Relaxed structures from a DFT study of O on As's site at the B core of the 30° Shockley partial in BAs (F-43m)

They can include metastable forms and reference structures, such as a clean host or a free molecule. Learned potentials proposed many of the starting structures, and made any amorphous part.

The defect in the dipole's cell (As287B288O, charge +1), relaxed in r2SCAN:
576
Lattice="18.0959 -16.6167 0.8433 17.1672 16.6167 -0.6945 0 0 13.5337" pbc="T T T"
As 10.556 7.944 -0.26
As 22.316 7.949 -0.15
B 12.53 8.632 -0.164
B 24.258 8.645 -0.214
B 14.581 3.105 -0.057
B 20.442 3.118 -0.051
As 14.529 5.177 -0.113
As 20.397 5.186 -0.098
B 16.484 5.867 -0.093
B 22.333 5.89 -0.144
As 16.465 7.938 -0.104
B 18.42 8.627 -0.101
As 12.548 10.715 -0.143
As 18.424 10.698 -0.077
B 14.523 11.397 -0.082
B 20.376 11.386 -0.097
As 18.51 2.417 -0.023
As 14.569 13.472 -0.016
As 20.4 13.456 -0.041
B 16.543 14.167 0.008
As 16.672 -0.351 0.088
B 12.804 0.333 0.078
B 18.603 0.346 0.067
B 22.689 -2.404 0.225
As 10.909 -0.386 0.153
B 10.943 -2.469 0.256
As 24.713 -5.863 0.387
B 9.053 -5.298 0.4
As 9.055 -3.279 0.397
As 26.714 -2.99 0.443
As 7.09 -5.93 0.497
B 26.679 -5.152 0.501
B 5.174 -2.472 0.607
As 5.223 -0.371 0.742
B 28.738 -2.382 0.778
B 3.338 0.352 0.828
As 34.758 -0.356 0.973
B 32.836 0.35 1.018
As 3.541 2.434 1.008
As 28.732 -0.313 1.135
B 5.548 3.109 1.084
As 5.592 5.187 1.16
B 29.068 3.15 1.296
As 29.118 5.215 1.321
B 7.579 5.848 1.325
B 25.252 5.922 1.441
As 25.239 7.969 1.448
B 9.568 8.647 1.4
As 9.649 2.364 1.501
As 27.114 2.475 1.492
As 11.566 5.167 1.499
As 23.321 5.207 1.533
As 13.518 7.942 1.543
As 21.437 2.43 1.639
B 11.61 3.089 1.566
B 23.353 3.139 1.577
As 17.471 5.177 1.609
B 13.531 5.864 1.56
B 19.417 5.869 1.596
As 19.396 7.936 1.586
B 15.483 8.629 1.584
B 21.342 8.627 1.555
As 15.494 10.705 1.61
As 21.341 10.688 1.575
B 17.457 11.394 1.625
As 8.094 -0.562 1.747
B 21.553 0.361 1.729
As 15.579 2.413 1.661
B 17.523 3.107 1.658
As 17.495 13.468 1.687
B 19.453 14.163 1.677
B 17.74 -13.475 1.845
As 13.755 -0.36 1.804
As 19.618 -0.346 1.759
B 9.906 0.313 1.81
B 15.686 0.343 1.77
As 15.779 -14.176 1.854
As 17.792 -11.403 1.907
B 19.757 -10.714 1.926
B 15.863 -7.947 1.946
As 15.853 -5.878 1.935
B 17.801 -5.184 1.925
As 17.761 -3.113 1.875
B 13.844 -2.431 1.887
B 19.71 -2.417 1.874
B 13.899 -10.709 1.957
As 13.914 -8.642 1.976
As 19.778 -8.637 1.952
B 21.748 -7.953 1.997
As 21.742 -5.871 1.982
B 11.949 -5.208 1.99
As 11.918 -3.141 1.95
As 23.681 -3.084 1.987
As 25.695 -8.67 2.147
B 10.024 -7.975 2.076
As 10.018 -5.927 2.084
B 23.718 -5.195 2.051
B 25.69 -2.706 2.132
B 8.07 -2.568 2.079
O 25.448 -0.034 2.136
As 27.686 -5.87 2.228
B 6.118 -5.25 2.213
As 6.129 -3.199 2.25
B 26.788 0.496 2.338
B 29.669 -5.2 2.385
B 6.344 0.317 2.411
As 29.711 -3.121 2.454
B 31.705 -2.44 2.526
As 2.376 -0.36 2.502
B 0.455 0.349 2.548
As 31.85 -0.351 2.681
B 29.948 0.346 2.746
As 6.553 2.384 2.769
As 30.053 2.445 2.924
B 28.166 5.928 3.034
B 8.577 3.025 3.096
B 26.201 3.31 3.138
As 8.578 5.133 3.062
As 26.209 5.306 3.131
As 10.557 7.943 3.128
B 10.555 5.847 3.156
B 22.344 5.878 3.239
As 22.322 7.942 3.232
B 12.53 8.632 3.222
B 24.266 8.633 3.169
As 12.546 10.717 3.246
B 24.564 0.331 3.253
As 12.623 2.401 3.307
As 24.341 2.461 3.261
B 14.576 3.102 3.329
B 20.455 3.111 3.331
As 14.526 5.175 3.272
As 20.405 5.181 3.285
B 16.482 5.866 3.291
As 16.465 7.938 3.279
B 18.42 8.628 3.282
As 18.427 10.699 3.305
B 14.52 11.4 3.304
B 20.381 11.389 3.285
As 20.414 13.461 3.338
As 22.588 -0.34 3.4
B 18.63 0.346 3.441
As 18.521 2.416 3.359
As 14.562 13.476 3.373
B 16.534 14.169 3.395
As 18.693 -14.177 3.524
As 16.694 -0.35 3.465
B 12.746 0.333 3.482
B 14.828 -13.47 3.57
B 20.672 -13.479 3.55
As 14.869 -11.401 3.627
As 20.728 -11.407 3.618
B 16.823 -10.709 3.609
As 16.839 -8.637 3.633
B 18.796 -7.947 3.639
As 18.787 -5.874 3.626
B 14.874 -5.188 3.626
As 14.834 -3.12 3.58
As 20.708 -3.111 3.591
B 10.93 -2.457 3.644
B 16.772 -2.421 3.553
B 22.659 -2.407 3.626
As 10.813 -0.393 3.557
B 22.706 -10.73 3.682
As 11.006 -8.646 3.743
As 22.73 -8.648 3.707
B 12.945 -7.948 3.679
As 12.935 -5.887 3.67
B 20.744 -5.184 3.652
B 24.706 -7.97 3.807
As 24.715 -5.877 3.783
B 9.029 -5.235 3.79
As 9.016 -3.168 3.789
As 7.089 -5.928 3.881
B 26.697 -5.197 3.889
As 26.735 -3.089 3.881
B 5.204 -2.476 3.988
B 28.754 -2.397 4.144
As 5.337 -0.39 4.099
B 27.176 0.55 4.088
B 3.408 0.342 4.181
As 34.729 -0.354 4.372
As 28.956 -0.316 4.413
B 32.798 0.351 4.418
As 3.554 2.428 4.383
B 5.554 3.102 4.457
As 5.596 5.183 4.539
B 29.12 3.19 4.646
As 27.195 2.524 4.725
As 29.138 5.239 4.694
B 7.582 5.845 4.707
B 9.569 8.643 4.79
As 9.623 2.354 4.891
As 11.56 5.161 4.885
As 23.324 5.198 4.923
B 13.528 5.86 4.944
B 25.249 5.926 4.852
As 13.518 7.938 4.927
As 25.239 7.971 4.852
B 21.341 8.623 4.936
As 15.583 2.413 5.04
As 21.444 2.422 5.025
B 11.597 3.08 4.952
B 17.526 3.106 5.037
B 23.361 3.127 4.958
As 17.473 5.176 4.99
B 19.418 5.867 4.976
As 19.396 7.934 4.967
B 15.483 8.627 4.966
As 15.496 10.703 4.991
As 21.338 10.684 4.959
B 17.459 11.394 5.007
As 19.632 -0.347 5.142
As 25.526 -0.304 5.065
B 15.698 0.342 5.137
B 21.581 0.351 5.097
As 17.5 13.467 5.066
B 19.459 14.164 5.054
As 15.77 -14.175 5.241
B 17.735 -13.475 5.232
As 13.773 -0.36 5.167
B 9.8 0.3 5.248
As 17.788 -11.403 5.291
B 13.913 -10.696 5.337
B 19.753 -10.713 5.31
As 19.776 -8.638 5.336
B 15.867 -7.943 5.33
As 15.854 -5.875 5.319
B 17.802 -5.182 5.309
As 11.922 -3.142 5.326
As 17.761 -3.111 5.258
B 13.848 -2.431 5.264
B 19.708 -2.418 5.257
As 13.92 -8.634 5.359
B 10.025 -7.977 5.449
B 21.743 -7.952 5.381
As 10.02 -5.929 5.448
As 21.741 -5.872 5.364
B 11.951 -5.209 5.368
B 23.707 -5.176 5.43
As 23.688 -3.092 5.36
B 25.649 -2.36 5.43
As 25.696 -8.673 5.533
B 8.044 -2.561 5.546
As 27.685 -5.877 5.626
B 6.113 -5.256 5.6
As 6.115 -3.207 5.649
B 29.663 -5.194 5.774
As 29.699 -3.107 5.856
B 31.692 -2.434 5.92
As 8.034 -0.558 5.912
As 2.405 -0.36 5.859
B 6.231 0.335 5.851
B 0.483 0.351 5.91
As 31.796 -0.342 6.107
B 29.847 0.383 6.192
As 6.527 2.396 6.164
As 30.024 2.466 6.315
As 8.573 5.135 6.449
B 28.172 5.914 6.416
B 8.567 3.03 6.484
B 26.262 3.13 6.511
As 26.238 5.211 6.507
B 10.553 5.846 6.542
As 10.557 7.941 6.513
As 24.347 2.444 6.645
B 22.337 5.88 6.618
As 22.318 7.943 6.614
B 12.531 8.631 6.604
B 24.258 8.645 6.552
As 12.549 10.715 6.627
As 12.632 2.402 6.686
As 18.516 2.414 6.74
B 14.582 3.105 6.709
B 20.449 3.109 6.709
As 14.529 5.176 6.654
As 20.401 5.179 6.666
B 16.484 5.866 6.673
As 16.465 7.938 6.662
B 18.419 8.627 6.664
As 18.424 10.698 6.689
B 14.524 11.398 6.684
B 20.375 11.387 6.668
As 20.399 13.457 6.724
As 16.681 -0.351 6.847
As 22.565 -0.337 6.815
B 12.805 0.333 6.844
B 18.619 0.344 6.819
B 24.502 0.382 6.751
As 14.571 13.473 6.752
B 16.544 14.168 6.774
As 18.703 -14.176 6.902
B 20.68 -13.481 6.927
B 16.767 -2.421 6.936
As 10.91 -0.386 6.919
B 14.818 -13.47 6.96
As 14.867 -11.399 7.012
As 20.731 -11.407 6.998
B 16.822 -10.709 6.994
As 16.84 -8.637 7.017
B 18.796 -7.947 7.023
As 18.788 -5.874 7.01
B 14.87 -5.188 7.01
B 20.744 -5.183 7.033
As 14.829 -3.119 6.964
As 20.706 -3.109 6.973
B 10.944 -2.47 7.023
B 22.658 -2.408 6.997
B 22.709 -10.73 7.064
As 10.999 -8.646 7.127
As 22.732 -8.646 7.088
B 12.943 -7.951 7.063
As 12.929 -5.887 7.055
B 24.706 -7.959 7.188
As 24.712 -5.862 7.159
B 9.054 -5.299 7.167
As 9.055 -3.279 7.163
As 26.696 -3.03 7.218
As 7.09 -5.93 7.264
B 26.685 -5.142 7.26
B 5.174 -2.472 7.373
B 28.711 -2.375 7.549
As 5.222 -0.371 7.507
B 3.336 0.352 7.593
As 34.767 -0.354 7.736
B 32.85 0.354 7.782
As 3.54 2.434 7.775
As 28.852 -0.294 7.919
B 5.548 3.11 7.851
As 5.592 5.188 7.927
B 29.112 3.189 8.06
As 29.138 5.238 8.088
B 7.579 5.85 8.092
As 27.178 2.533 8.248
B 25.25 5.924 8.206
As 25.239 7.97 8.214
B 9.567 8.656 8.169
As 9.65 2.363 8.268
B 11.61 3.089 8.334
B 23.355 3.14 8.332
As 11.566 5.167 8.268
As 23.32 5.207 8.297
B 13.531 5.864 8.327
As 13.519 7.941 8.31
As 19.396 7.936 8.349
B 21.34 8.63 8.316
As 21.34 10.69 8.338
As 15.58 2.412 8.426
As 21.435 2.426 8.404
B 17.523 3.105 8.419
As 17.471 5.176 8.373
B 19.416 5.868 8.357
B 15.483 8.629 8.35
As 15.495 10.705 8.377
B 17.457 11.395 8.392
B 19.454 14.164 8.444
As 8.094 -0.562 8.513
As 19.607 -0.347 8.524
As 25.403 -0.289 8.527
B 15.692 0.343 8.532
B 21.534 0.354 8.484
As 17.496 13.468 8.454
As 15.786 -14.172 8.619
B 17.744 -13.474 8.611
As 17.758 -3.113 8.641
B 19.702 -2.418 8.638
As 13.758 -0.361 8.569
B 9.907 0.313 8.577
As 17.793 -11.402 8.674
B 13.913 -10.696 8.724
B 19.757 -10.713 8.692
As 13.92 -8.634 8.743
As 19.777 -8.638 8.719
B 15.867 -7.943 8.713
As 15.854 -5.875 8.702
As 21.739 -5.873 8.746
B 17.801 -5.183 8.691
As 11.919 -3.141 8.717
As 23.671 -3.094 8.74
B 13.846 -2.431 8.653
B 10.024 -7.975 8.843
B 21.743 -7.952 8.763
B 11.95 -5.208 8.757
B 23.701 -5.175 8.812
B 8.07 -2.567 8.845
B 25.619 -2.354 8.809
As 25.695 -8.667 8.914
As 10.018 -5.926 8.851
B 27.171 0.58 8.931
As 27.681 -5.86 8.992
B 6.117 -5.249 8.979
As 6.128 -3.198 9.016
B 29.666 -5.196 9.15
As 29.708 -3.115 9.223
B 6.343 0.317 9.177
B 31.71 -2.44 9.296
As 2.378 -0.359 9.269
B 0.458 0.35 9.317
As 31.901 -0.355 9.461
B 30.025 0.351 9.537
As 6.553 2.385 9.536
As 30.077 2.455 9.692
As 8.578 5.135 9.829
B 28.169 5.928 9.801
B 8.577 3.026 9.863
B 26.208 3.301 9.898
As 26.206 5.304 9.894
B 10.554 5.85 9.924
As 10.555 7.95 9.894
B 24.265 8.637 9.934
As 24.323 2.485 10.03
As 14.527 5.174 10.038
As 20.4 5.187 10.049
B 22.334 5.896 9.993
As 16.465 7.938 10.045
As 22.317 7.953 9.993
B 12.53 8.634 9.988
B 18.42 8.628 10.047
As 12.546 10.718 10.01
B 24.35 0.401 10.144
As 12.623 2.4 10.073
As 18.514 2.418 10.124
B 14.577 3.102 10.095
B 20.445 3.117 10.089
B 16.483 5.865 10.057
As 18.427 10.7 10.071
B 14.521 11.399 10.072
B 20.381 11.389 10.051
As 14.564 13.475 10.142
As 20.414 13.461 10.105
As 16.689 -0.35 10.234
As 22.481 -0.333 10.219
B 12.748 0.332 10.248
B 18.622 0.348 10.208
B 16.537 14.168 10.164
As 18.695 -14.176 10.292
B 14.844 -13.463 10.341
B 20.673 -13.478 10.318
As 14.834 -3.12 10.348
B 16.772 -2.421 10.321
As 10.814 -0.393 10.323
As 14.878 -11.395 10.395
As 20.729 -11.405 10.386
B 16.828 -10.706 10.377
B 22.707 -10.726 10.449
As 16.842 -8.635 10.401
B 12.947 -7.947 10.447
B 18.797 -7.946 10.406
As 12.935 -5.886 10.438
As 18.787 -5.874 10.394
B 14.874 -5.187 10.394
B 20.742 -5.184 10.417
As 20.7 -3.112 10.358
B 10.93 -2.457 10.41
B 22.646 -2.404 10.381
As 11.006 -8.645 10.51
As 22.732 -8.643 10.472
As 24.715 -5.86 10.537
B 24.707 -7.957 10.571
As 7.089 -5.925 10.647
B 9.03 -5.234 10.556
B 26.687 -5.139 10.636
As 9.017 -3.167 10.556
As 26.708 -3.031 10.588
B 27.244 0.587 10.745
B 5.204 -2.476 10.755
B 28.738 -2.392 10.909
As 5.338 -0.39 10.867
B 3.408 0.343 10.95
As 34.741 -0.355 11.148
As 28.988 -0.319 11.178
B 32.817 0.351 11.2
As 3.554 2.428 11.15
B 5.555 3.103 11.224
As 5.596 5.185 11.305
B 29.132 3.194 11.413
As 27.209 2.529 11.478
As 29.143 5.24 11.462
B 7.582 5.849 11.473
B 25.248 5.931 11.615
As 25.239 7.975 11.616
B 9.564 8.659 11.554
As 9.623 2.354 11.657
B 11.598 3.08 11.718
B 23.326 3.19 11.69
As 11.56 5.162 11.651
As 23.308 5.238 11.679
B 13.528 5.86 11.71
B 19.416 5.869 11.743
As 13.518 7.939 11.693
As 19.395 7.936 11.734
B 15.483 8.627 11.733
B 21.34 8.626 11.702
As 21.337 10.686 11.726
As 25.567 -0.279 11.789
As 15.581 2.413 11.808
As 21.424 2.44 11.793
B 17.523 3.107 11.804
As 17.471 5.177 11.757
As 15.497 10.702 11.759
B 17.459 11.393 11.774
As 17.501 13.466 11.834
B 19.46 14.163 11.823
As 13.771 -0.36 11.935
As 19.597 -0.344 11.932
B 15.696 0.343 11.907
B 21.519 0.369 11.884
As 15.775 -14.175 12.014
B 17.738 -13.474 12.003
As 17.76 -3.111 12.03
B 13.848 -2.431 12.032
B 19.708 -2.416 12.028
B 9.8 0.3 12.015
As 17.79 -11.402 12.06
B 13.916 -10.694 12.104
B 19.755 -10.711 12.078
As 13.922 -8.632 12.127
As 19.778 -8.636 12.103
B 15.868 -7.942 12.097
B 21.745 -7.949 12.147
As 15.854 -5.874 12.087
As 21.744 -5.869 12.129
B 11.951 -5.208 12.135
B 17.802 -5.182 12.077
As 11.922 -3.142 12.093
As 23.688 -3.086 12.112
B 10.025 -7.975 12.216
As 10.02 -5.928 12.215
B 23.711 -5.171 12.191
B 25.637 -2.343 12.179
As 25.696 -8.667 12.295
B 8.044 -2.561 12.313
As 27.678 -5.85 12.375
B 6.113 -5.255 12.367
As 6.115 -3.207 12.416
B 29.662 -5.191 12.536
As 29.7 -3.11 12.613
As 2.407 -0.361 12.631
B 6.231 0.335 12.618
B 31.692 -2.435 12.686
As 8.034 -0.557 12.679
B 0.487 0.35 12.684
As 31.788 -0.345 12.878
As 6.527 2.396 12.931
B 29.825 0.366 12.971
As 30.011 2.449 13.089
B 24.352 0.547 13.17
As 8.573 5.136 13.214
B 28.172 5.913 13.182
B 8.567 3.031 13.25
B 26.265 3.134 13.27
As 26.239 5.216 13.27
B 10.553 5.847 13.306
As 24.323 2.53 13.372
As 12.632 2.402 13.453
As 22.577 -0.336 13.6
As 18.705 -14.177 13.672
B 14.809 -13.476 13.73
B 20.681 -13.481 13.696
As 14.828 -3.119 13.732
As 20.718 -3.103 13.745
B 16.765 -2.421 13.706
As 14.863 -11.403 13.781
As 20.732 -11.407 13.766
B 16.82 -10.71 13.762
B 22.71 -10.731 13.831
As 16.84 -8.637 13.785
B 12.942 -7.952 13.83
B 18.798 -7.945 13.79
As 12.928 -5.888 13.822
As 18.791 -5.871 13.778
B 14.869 -5.188 13.778
B 20.753 -5.179 13.8
As 10.999 -8.647 13.894
As 22.733 -8.646 13.854
B 24.707 -7.963 13.954
